With DFT (r2SCAN), we obtain for the (010) surface of YIr2B2 [Fddd] (4.6 Å film) a surface energy of 2.0 J/m².
With PET-OMat-S (machine-learned potential), we obtain for Zn₃CdHg₂S₆ [P1, No. 1] an energy of formation of -0.5 eV per atom.
Calculations on a Bi_S center (site 2 of 4) in HfZr₃S₄Se₄ [P1, No. 1] (1 in 8) with DFT (LDA) yield a calculated gap between filled and empty levels of 0.000 eV.
With r²SCAN+D3(BJ), we obtain for V₃SnSe₈ [P3̄m1, No. 164] a volume of 22 Å³ per atom.
Calculations on the (110) face of Ta₃TiVC₅ [I4mm, No. 107] (8.7 Å film) with DFT (r2SCAN) yield a mean distance to the nearest neighbour of 2.089 Å, a distance between the film's outermost nuclei of 6.729 Å and a shortest distance between two atoms of 1.926 Å.
With DFT (r2SCAN), we obtain for Sc₅Co₄Sn [P4/mmm, No. 123] (remark: doubtful: it relaxed to a cell whose proportions differ from the given one's by over 8%) an energy of formation of -0.4 eV per atom.
Calculations on TeP₂O₆ClF [P3, No. 143] with DFT (LDA) (remark: doubtful) yield a mean electron mass of 1.23 electron masses.
Calculations on a neutral V_Mg center (11-fold site) in BaMg₆Ga₄ [P6̄m2, No. 187] (33-atom cell) with DFT (PBEsol) yield a density of states within about 0.4 eV of the Fermi level of 0.353 states/eV per atom.
Calculations on ScRuIn [I4mm, No. 107] with PET-OMat-S (machine-learned potential) yield a bulk modulus of 112 GPa.
Calculations on a Ta_Zn center in chalcopyrite ZnSnAs₂ [I4̄2d, No. 122] (1 in 8) with DFT (r2SCAN) (remark: doubtful: the moment doesn't fit the electron count, so bands are partly filled on this k-mesh) yield a calculated gap between filled and empty levels of 0.000 eV.
With rMS-RPBEl, we obtain for a neutral V_Ba center (12-fold site) in BaBr₂F₈ [I4̄, No. 82] (44-atom cell) (remark: doubtful) a net spin moment of the cell of 0.422 μB and a largest spin moment on one atom of 0.042 μB.
Calculations on WTi₂VO₈ [Cmmm, No. 65] with optPBE-vdW (remark: not the ground state) yield a density of states within about 0.4 eV of the Fermi level of 0.476 states/eV per atom, a spin polarisation near the Fermi level of 46.95 % and a largest spin moment on one atom of 1.933 μB.
With rev-vdW-DF2, we obtain for a Mo_V center (site 1 of 2) in HfTi₅V₂N₄ [Pm, No. 6] (16.7% Mo) a density of states within about 0.4 eV of the Fermi level of 0.574 states/eV per atom.
With mBEEF, we obtain for a Ta_Zr center in ZrNb₂CN₂ [P3̄m1, No. 164] (1 in 4) a density of states within about 0.4 eV of the Fermi level of 0.398 states/eV per atom.
Calculations on a Cd_Ni center in Ba₃Ni₂O₆ [I4/mmm, No. 139] (1 in 8) with PBEsol+DMFT yield a largest lasting moment of a d shell in the paramagnet of 1.181 μB and a largest instantaneous moment of a d shell of 1.568 μB.
With HISS, we obtain for MnB [Cmcm] a density of states within about 0.4 eV of the Fermi level of 0.290 states/eV per atom, a spin polarisation near the Fermi level of -19.88 % and a largest spin moment on one atom of 3.569 μB.
Calculations on the (001) face of KTlCdSnTe₄ [I222, No. 23] (12.7 Å film) with r²SCAN+SOC (remark: doubtful: it includes the strain energy of another functional's geometry) yield a surface energy of 0.2 J/m².
Calculations on a Ga_Zn center in Cs₂ZnSi [Cmcm, No. 63] (1 in 8) with DFT (r2SCAN) yield a lattice constant a of 11.65 Å, a lattice constant b of 8.061 Å, a lattice constant c of 6.432 Å, a mean distance from the doped site to its 2 nearest neighbours of 2.339 Å and a change in volume per atom of -0.915 %.
Calculations on Hf₃Zr₂N₄ [C2/m, No. 12] with DFT (PBEsol) yield a density of states within about 0.4 eV of the Fermi level of 0.386 states/eV per atom.
Calculations on a freestanding sheet of WTe₂ [P6̄m2, No. 187] (2 layers) with vdW-DF-cx yield a cleavage energy of 0.4 J/m².
With PET-MAD-S 1.6 (machine-learned potential), we obtain for YRhAu₂ [I4̄m2, No. 119] a shear modulus (Hill average) of 45.24 GPa, a Young's modulus (Hill average) of 121.5 GPa, an elastic constant C11 of 167.6 GPa, an elastic constant C12 of 123.9 GPa, an elastic constant C13 of 100.4 GPa and an elastic constant C33 of 178.5 GPa.
Calculations on the (100) face of WFe₂Ni [I4̄m2, No. 119] (5.4 Å film) with HSEsol yield a density of states within about 0.2 eV of the Fermi level of 0.394 states/eV per atom, a spin polarisation near the Fermi level of -24.33 % and a largest spin moment on one atom of 3.311 μB.
With rev-vdW-DF2, we obtain for a Ta_Ge center in β-MoGe₂ [I4/mmm, No. 139] (1 in 18) a density of states within about 0.4 eV of the Fermi level of 0.288 states/eV per atom.
Calculations on a Se_B center in AlB2-type TaB₂ [P6/mmm, No. 191] (1 in 16) with rMS-RPBEl yield a density of states within about 0.4 eV of the Fermi level of 0.354 states/eV per atom.